First-principles data

Q: What does r²SCAN ΔSCF on r²SCAN+rVV10 geometries give for a C atom (in C9H17N2Zr; bonded to H, 2 C and Zr; one of 5 alike) of reacted ZrCp(NMe2)3 (split into C9H17N2Zr (on O) and C2H6N (on Si)) on dehydrated amorphous SiO₂ with strained, exposed Si sites and 1.4 free OH/nm² (areal coverage of 0.69 per square nanometer) (remark: not checked against measurements; one small patch, and a learned potential made the glass; the surface is metastable, as it has a lower form; other products may be lower)?
A: The core-level C 1s binding-energy shift (relative to C bonded to H, 2 C and Zr in gaseous ZrCp(NMe2)3) is 0.01 eV, the initial-state part of the C 1s shift (relative to C bonded to H, 2 C and Zr in gaseous ZrCp(NMe2)3) is 0.62 eV and the final-state (screening) part of the C 1s shift (relative to C bonded to H, 2 C and Zr in gaseous ZrCp(NMe2)3) is -0.61 eV.

Task: estimate the r²SCAN ΔSCF on r²SCAN+rVV10 geometries result for a C atom (bonded to O and 2 C, and to Ru of the surface; C-O 1.39 Å, C-C 1.47 to 1.52 Å, C-surface Ru 2.19 Å) of intact adsorbed hexafluoroacetylacetone (enol) on bare (0001)-oriented ruthenium surface (areal coverage of 0.99 per square nanometer) (remark: not checked against measurements).
Answer: core-level C 1s binding-energy shift (relative to C bonded to O and 2 C in gaseous Hhfac, 1.23, 1.43 and 1.54 Å from its heavy neighbours, after adding the adsorbate-free surface's work function) -4.19 eV, initial-state part of the C 1s shift (relative to C bonded to O and 2 C in gaseous Hhfac, 1.23, 1.43 and 1.54 Å from its heavy neighbours, after adding the adsorbate-free surface's work function) -0.97 eV and final-state (screening) part of the C 1s shift (relative to C bonded to O and 2 C in gaseous Hhfac, 1.23, 1.43 and 1.54 Å from its heavy neighbours, after adding the adsorbate-free surface's work function) -3.22 eV

Task: estimate the RPBE ΔSCF on r²SCAN+rVV10 geometries result for a C atom (in CH3; bonded to 3 H, and to 3 Mo of the surface) of the adsorbed product of the step GaMe3 → GaMe2* + Me* on bare (110)-oriented molybdenum surface (areal coverage of 0.89 per square nanometer) (remark: not checked against measurements; the product may have lower forms).
Answer: C 1s binding energy shift with respect to C bound to 3 H and one Ga in gaseous trimethylgallium after addition of the adsorbate-free substrate's work function -0.85 eV

Task: estimate the r²SCAN ΔSCF on HSE06 geometries result for a C atom (bonded to 3 Si at 1.79 to 1.80 Å; 2.0 Å from the defect's centre; 3.1 Å into the 4H-SiC from the interface at the C face (000-1) of 4H-SiC) at a Si vacancy (charge -2; spin moment 2 μB; 3.9 Å into the 4H-SiC from the interface at the C face (000-1) of 4H-SiC) in a stack of SiO₂ on the {0001} faces of 4H-SiC (structural model 4) (remark: atoms' shifts narrowly missed their lab check; one small model of the interface; the mean of any spin-split line).
Answer: EB(C 1s, with defect) − EB(C 1s, same atom without defect) -2.61 eV

Q: What does PBEsol ΔSCF on r²SCAN+rVV10 geometries give for a C atom (in C4H12HfN2; bonded to 3 H and N; one of 4 alike) of the adsorbed product of the step O-H* + O-Hf(NMe2)3* → (O)2Hf(NMe2)2* + HNMe2 (earlier: Hf(NMe2)4 binds at O-H and loses NMe2 as HNMe2) on hydroxyl-terminated hexagonal La₂O₃(0001) with a surface OH density of 10.0 nm⁻² (areal coverage of 0.83 per square nanometer) (remark: not checked against measurements; one of several forms of this termination; the surface is metastable, as it has a lower form; the product may have lower forms; a little less sure, as it converged slowly)?
A: The core-level shift (CLS) of C 1s referenced to the C atom with 3 H and one N as nearest neighbors in an isolated Hf(NMe2)4 molecule is -1.71 eV.

Q: What does r²SCAN ΔSCF on r²SCAN+rVV10 geometries give for a C atom (bonded to 2 H, O and C) of intact adsorbed EtOH on bare, unpassivated (001) surface of the C54 polymorph of TiSi₂ (areal coverage of 0.64 per square nanometer) (remark: not checked against measurements; the thin slab distorts; the surface is metastable, as it has a lower form)?
A: The core-level C 1s binding-energy shift (relative to C bonded to 2 H, O and C in gaseous EtOH, after adding the adsorbate-free surface's work function) is -1.06 eV, the initial-state part of the C 1s shift (relative to C bonded to 2 H, O and C in gaseous EtOH, after adding the adsorbate-free surface's work function) is 1.29 eV and the final-state (screening) part of the C 1s shift (relative to C bonded to 2 H, O and C in gaseous EtOH, after adding the adsorbate-free surface's work function) is -2.35 eV.

Q: What does HSE06 ΔSCF on r²SCAN+rVV10 geometries give for a C atom (in C6H16HfN2; bonded to 2 H, N and C; C-N 1.45 Å, C-C 1.53 Å) of the adsorbed product of the step O-H* + O-Hf(NEtMe)3* → (O)2Hf(NEtMe)2* + HNEtMe (earlier: Hf(NEtMe)4 binds at O-H and loses NEtMe as HNEtMe) on hydroxylated α-Al₂O₃ (0001) facet with bridge-bonded OH at a surface concentration of 15.3/nm² (areal coverage of 0.73 per square nanometer) (remark: not checked against measurements; the product may have lower forms)?
A: The C 1s core-level shift with respect to C bound to 2 H, N and C in gaseous TEMAH is -0.83 eV.

Task: estimate the PBEsol ΔSCF on r²SCAN+rVV10 geometries result for a C atom (in C2H5S; bonded to 3 H and C) of reacted EtSH (split into C2H5S (on Hf) and H (on O)) on clean (-111) face of HfO₂ in the monoclinic phase (areal coverage of 0.76 per square nanometer) (remark: not checked against measurements; other products may be lower).
Answer: C 1s BE shift referenced to C with 3 H and one C as bonded neighbours in ethanethiol vapour -1.06 eV

Task: estimate the RPBE ΔSCF on r²SCAN+rVV10 geometries result for a C atom (in C2H5; bonded to 2 H and C, and to Si of the surface) of reacted AlEt3 (split into C4H10Al (on Ni) and C2H5 (on Si)) on pristine NiSi(010) in the Pnma setting with b as the smallest lattice parameter (areal coverage of 0.89 per square nanometer) (remark: not checked against measurements; the thin slab distorts; the surface is metastable, as it has a lower form; other products may be lower).
Answer: core-level C 1s binding-energy shift (relative to C bonded to 2 H, C and Al in gaseous AlEt3, after adding the adsorbate-free surface's work function) -0.95 eV

Q: What does HSE06 ΔSCF on r²SCAN+rVV10 geometries give for a C atom (in C2H6ClSi; bonded to 3 H and Si; one of 2 alike) of reacted SiMe2Cl2 (split into C2H6ClSi (on Si) and Cl (on Si)) on unpassivated silicon (100) in the p(2×2) tilted-dimer structure (areal coverage of 0.85 per square nanometer) (remark: not checked against measurements; other products may be lower)?
A: The core-level C 1s binding-energy shift (relative to C bonded to 3 H and Si in gaseous SiMe2Cl2) is -1.28 eV.

Q: What does r²SCAN ΔSCF on r²SCAN+rVV10 geometries give for a C atom (in C6H18N3Sn; bonded to 3 H and N; one of 6 alike) of reacted Sn(NMe2)4 (split into C6H18N3Sn (on Ge) and C2H6N (on Si)) on Si₀.₅Ge₀.₅(100)-(2×1):H with one H per dimer atom (areal coverage of 0.82 per square nanometer) (remark: not checked against measurements; one random arrangement of the alloy; other products may be lower)?
A: The ΔBE(C 1s) relative to C bound to 3 H and N in TDMASn vapor is -1.12 eV, the initial-state contribution to the C 1s core-level shift relative to C bonded to 3 H and N in gas-phase Sn(NMe2)4 is 0.29 eV and the final-state (screening) part of the C 1s shift (relative to C bonded to 3 H and N in gaseous Sn(NMe2)4) is -1.41 eV.

Q: What does PBEsol ΔSCF on r²SCAN+rVV10 geometries give for a C atom (in C14H17Ru; bonded to 3 H and C) of the adsorbed product of the step Ru(EtCp)2 → C14H17Ru* + H* (Ru(EtCp)2 dissociates at a C-H bond of an ethyl's CH3) on Ir(111) surface with a 1/4 ML (2×2) oxygen overlayer in fcc hollow sites (areal coverage of 0.98 per square nanometer) (remark: not checked against measurements; the product may have lower forms)?
A: The core-level C 1s binding-energy shift (relative to C bonded to 3 H and C in gaseous Ru(EtCp)2, after adding the adsorbate-free surface's work function) is -0.32 eV.

Task: estimate the RPBE ΔSCF on r²SCAN+rVV10 geometries result for a C atom (bonded to H and 2 C, and to 3 W of the surface) of intact adsorbed Ru(EtCp)2 on bare (110)-oriented tungsten surface (areal coverage of 0.88 per square nanometer) (remark: not checked against measurements; partly dissociated, with a bond stretched by over 18%).
Answer: shift in carbon 1s binding energy from that of carbon bonded to H, 2 C and Ru in gaseous bis(ethylcyclopentadienyl)ruthenium, 1.43, 1.43 and 2.18 Å from its non-hydrogen neighbors, once the adsorbate-free surface's work function is added -0.39 eV

Q: What does RPBE ΔSCF on r²SCAN+rVV10 geometries give for a C atom (bonded to 3 H and Al; one of 2 alike) of intact adsorbed AlHMe2 on pristine RuAl (110) facet (areal coverage of 1.00 per square nanometer) (remark: not checked against measurements; partly dissociated, with a bond stretched by over 18%; at best metastable, as a reacted form is lower)?
A: The core-level C 1s binding-energy shift (relative to C bonded to 3 H and Al in gaseous AlHMe2, after adding the adsorbate-free surface's work function) is -2.40 eV.

Q: What does r²SCAN ΔSCF on r²SCAN+rVV10 geometries give for a C atom (in CH3; bonded to 3 H, and to Si of the surface) of reacted AlMe2(OiPr) (split into C4H10AlO (on Co and Si) and CH3 (on Si)) on CoSi₂(111) without adsorbates, its outer trilayer consisting of one Co plane between two Si planes (areal coverage of 0.91 per square nanometer) (remark: not checked against measurements; other products may be lower)?
A: The C 1s XPS chemical shift from C bound to 3 H and one Al in gas-phase (CH3)2AlOCH(CH3)2, with the work function of the surface before adsorption added is -0.84 eV, the initial-state part of the C 1s shift (relative to C bonded to 3 H and Al in gaseous AlMe2(OiPr), after adding the adsorbate-free surface's work function) is 1.71 eV and the final-state (screening) part of the C 1s shift (relative to C bonded to 3 H and Al in gaseous AlMe2(OiPr), after adding the adsorbate-free surface's work function) is -2.55 eV.

Q: What does r²SCAN ΔSCF give for a B atom occupying a C lattice site in 4H-SiC (4H polytype, charge -1, on the C site with 4 Si at 1.89 Å, atom: C with 4 Si at 1.86 to 1.90 Å, 3.1 Å from the defect) (remark: such values missed their lab check)?
A: The carbon 1s core-electron binding energy minus its value at the same site in the defect-free lattice is -0.51 eV, the C 1s core-level binding energy shift relative to the average over C sites in the perfect crystal is -0.48 eV, the C 1s BE shift due to initial-state effects, relative to the same lattice site in the pristine bulk is -0.49 eV and the ΔEB(C 1s) due to final-state effects (vs. the same site in the pristine host) is -0.02 eV.